First-principles data

[DFT (PBE)] LaScAlGaO6 in R3 (remark: doubtful: it includes the strain energy of another functional's geometry): formation energy referenced to the R3 phases of LaAl2GaO6 and LaSc2GaO6 = -32.20 meV/atom